First-principles data

| Crystal | Space group | System | Method | Remark | Result |
|---|---|---|---|---|---|
| HfFeMg₄ | F-43m | - | SevenNet-l3i5 (machine-learned potential) | not the ground state | lowest q = 0 optical phonon frequency ν_opt (minus sign if imaginary) -63.02 cm^-1 |
| U₂Ru₂Ga | P4/mbm | - | PET-OMat-S (machine-learned potential) | - | lowest q = 0 optical phonon frequency ν_opt (minus sign if imaginary) 59.36 cm^-1 |
| FeMn₂S₄ | C2/m | - | GGA-PBEsol | - | lowest q = 0 optical phonon frequency ν_opt (minus sign if imaginary) 70.10 cm^-1 |
| LuAu₂ | P6/mmm | under uniaxial strain of +3.6% in the [0001] direction, other dimensions fixed | r²SCAN | - | lowest q = 0 optical phonon frequency ν_opt (minus sign if imaginary) 44.25 cm^-1 |
| BaPt2Sb2 | I4/mmm | - | MACE-MPA-0 (machine-learned potential) | - | lowest q = 0 optical phonon frequency ν_opt (minus sign if imaginary) -71.93 cm^-1 |
| PdAgZnCd | F-43m | - | HSE | - | lowest q = 0 optical phonon frequency ν_opt (minus sign if imaginary) 101.7 cm^-1 |
| Ba2MnSeO6 | P4/mmm | - | MACE-MPA-0 (machine-learned potential) | not the ground state | lowest q = 0 optical phonon frequency ν_opt (minus sign if imaginary) -473.5 cm^-1 |
| YRh₄Si₆ | I-42m | - | PET-OMat-S (machine-learned potential) | - | lowest q = 0 optical phonon frequency ν_opt (minus sign if imaginary) 66.71 cm^-1 |
| CoCu₈ | I4/mmm | - | EAM (force field) | - | lowest q = 0 optical phonon frequency ν_opt (minus sign if imaginary) 138.1 cm^-1 |
| LaY₅IrSe₂ | Amm2 | - | MACE-MPA-0 (machine-learned potential) | - | lowest q = 0 optical phonon frequency ν_opt (minus sign if imaginary) 46.32 cm^-1 |
| Ta₂Pd₃Au₄ | C2/m | - | GGA-PBEsol | - | lowest q = 0 optical phonon frequency ν_opt (minus sign if imaginary) 69.98 cm^-1 |
| AgRbLi₂Te₂ | P4mm | - | vdW-DF | - | lowest q = 0 optical phonon frequency ν_opt (minus sign if imaginary) 46.60 cm^-1 |
| Cs₂TaBr₆ | Fm-3m | - | HSE | - | lowest q = 0 optical phonon frequency ν_opt (minus sign if imaginary) 32.56 cm^-1 |
| TiMoCN | P4/mmm | keeping the TiZrCN lattice | PET-OMAD-S (machine-learned potential) | - | lowest q = 0 optical phonon frequency ν_opt (minus sign if imaginary) -98.43 cm^-1 |
| CdSrSc₄O₈ | P-31m | - | MACE-MPA-0 (machine-learned potential) | - | lowest q = 0 optical phonon frequency ν_opt (minus sign if imaginary) -115.1 cm^-1 |
| Pd₂Cu₂Sn | C2/m | - | GGA-PBEsol | - | lowest q = 0 optical phonon frequency ν_opt (minus sign if imaginary) 99.45 cm^-1; optical reflectance for 589 nm light 58.28 %; refractive index at 589 nm 1.742; k at 589 nm 3.031; refractive index at 193 nm 1.571; k at 193 nm 1.778 |
| rock-salt InN | Fm-3m | -2.4% biaxial strain in the (001) plane | WC | - | lowest q = 0 optical phonon frequency ν_opt (minus sign if imaginary) 185.9 cm^-1 |
| ordered Zn₀.₅Cd₀.₅Se₂ | P2₁/c | - | SevenNet-l3i5 (machine-learned potential) | - | lowest q = 0 optical phonon frequency ν_opt (minus sign if imaginary) 36.80 cm^-1 |
| MgAg₂Sn | P4/mmm | - | HSE | - | lowest q = 0 optical phonon frequency ν_opt (minus sign if imaginary) 72.11 cm^-1 |
| HfTi₂B₄ | Immm | - | GGA-PBEsol | - | lowest q = 0 optical phonon frequency ν_opt (minus sign if imaginary) 210.9 cm^-1 |
| Sc₂Rh₄ZnPb | R-3m | - | PET-OMat-S (machine-learned potential) | - | lowest q = 0 optical phonon frequency ν_opt (minus sign if imaginary) 93.27 cm^-1 |
| UMo₄C₄ | I4/m | - | SevenNet-l3i5 (machine-learned potential) | - | lowest q = 0 optical phonon frequency ν_opt (minus sign if imaginary) 82.28 cm^-1 |
| NbNi₂Si₃ | R3m | - | PET-OMat-S (machine-learned potential) | - | lowest q = 0 optical phonon frequency ν_opt (minus sign if imaginary) 109.8 cm^-1 |
| C₅P₄ | R3c | - | rev-vdW-DF2 | - | lowest q = 0 optical phonon frequency ν_opt (minus sign if imaginary) 35.15 cm^-1 |